First-principles data

Formula & Symmetry & System & Method & Phonon frequency below which 50% of the heat is carried [cm-1] & Phonon frequency below which 90% of the heat is carried [cm-1] \\
\hline
AgBS2 & R3c & at 300 K & r²SCAN & 21 & 99 \\